Simulation summary

[harmonic transition-state theory on RPBE//rev-vdW-DF2] reaction Hf(N(CH3)2)2(NH2)(Cp)* → Hf(N(CH3)2)2Cp(NH)* + H* on Hf/N-terminated HfN(100) (remark: the barrier may be too low, as DFT didn't follow the whole path): log10 of the forward rate constant in s⁻¹ (200 °C) = 6.2, log10 of the forward rate constant in s⁻¹ (300 °C) = 7.4, log10 of the forward rate constant in s⁻¹ (400 °C) = 8.3, log10 of the backward rate constant in s⁻¹ (300 °C, per site at unit coverages) = -0.4
[harmonic transition-state theory on r2SCAN+rVV10//rev-vdW-DF2] SiClF2* dissociation to SiF2* + Cl* on the Ti5Si3(0001) surface exposing both Si and Ti (remark: the same calculation in rev-vdW-DF2 missed its lab check on barriers; run without spin, with rev-vdW-DF2's change with spin added; the program warned about an electronic state): log10 of the forward rate constant in s⁻¹ (200 °C) = 3.8, log10 of the forward rate constant in s⁻¹ (300 °C) = 5.3, log10 of the forward rate constant in s⁻¹ (400 °C) = 6.4, log10 of the backward rate constant in s⁻¹ (300 °C, per site at unit coverages) = -5.2
[harmonic transition-state theory on rev-vdW-DF2] CH3CH(CH3)OH* → CH3C(CH3)OH* + H* on Ru(0001) already carrying 5.9 × 10¹⁴ CH3/cm², 1.02 nm² surface supercell (remark: this method missed its lab check on clean surfaces' barriers; may be too fast, as any rise to the separated fragments isn't counted): log10 of the forward rate constant in s⁻¹ (200 °C) = -0.1, log10 of the forward rate constant in s⁻¹ (300 °C) = 1.9, log10 of the forward rate constant in s⁻¹ (400 °C) = 3.4, log10 of the reaction probability per collision from the gas (300 °C, if the layer doesn't block it) = -10.0
[harmonic transition-state theory on RPBE//rev-vdW-DF2] Co(CO)2* dissociation to Co(CO)* and CO* on Al–Co-terminated CoAl(110) with an adlayer of 13.2 Al atoms nm⁻², 0.91 nm² surface supercell: log10 of the forward rate constant in s⁻¹ (200 °C) = 5.1, log10 of the forward rate constant in s⁻¹ (300 °C) = 6.5, log10 of the forward rate constant in s⁻¹ (400 °C) = 7.4, log10 of the backward rate constant in s⁻¹ (300 °C, per site at unit coverages) = 5.9